Computed values

We ran r2SCAN+rVV10 on the ligand transfer F* + AlCl(CH3)2 → CH3* + AlFCl(CH3), which hands CH3 to a top In atom (originally bonded to 3 O and 3 F; already with 2 CH3 in place of as many F; already 2.7 Å from its original site) on fluorinated (111) facet of bixbyite In₂O₃ carrying 3.4 F per square nanometre (1.78 nm² surface cell) and found that its zero-point energy correction to the transition-state energy, relative to the separated reactants is 0.00 eV.
We ran r2SCAN+rVV10 on the reaction Si-N + H2S → Si-SH + H-N of one molecule with one Si-N bond in non-crystalline Si₂N₂O (one site chosen for a low TS energy: bond length 1.72 Å, Si under attack bound to 1 O and 3 N, departing N bound to 3 Si at 87° and 122° from the bond) (remark: a learned potential made the glass; rough, as the saddle's unstable mode wasn't resolved; the attacked bond doesn't fully break) and found that its ZPE of the transition state minus that of the free gas and the empty glass is 0.11 eV.
When the reaction Ge-S + HBr → Ge-Br + H-S of one molecule with one Ge-S bond in non-crystalline GeS₂ (a single typical 2.21 Å bond between the attacked Ge (bound to 4 S) and the leaving S (bound to 2 Ge, bond angle 98°)) is calculated with r2SCAN+rVV10 (remark: a learned potential made the glass; leaves out any barrier to the bond's final parting), the ZPE of the transition state minus that of the free gas and the empty glass is 0.02 eV.
When the etch step F(g) → F (on the site's own Si), with the surface's Ge-Si (the named bond) parted (the first reaction of F• near the Si-Ge back bond of (*Ge)2(*SiF)SiF; Ge in place of two of the site's Si neighbours) on (2×1) Si(100) with F on every dimer atom, one each (1.18 nm² surface cell) is calculated with r2SCAN+rVV10 (remark: the etchant has already bound at the start; the saddle may be that of another motion), the zero-point energy correction to the transition-state energy, relative to the separated reactants is 0.02 eV.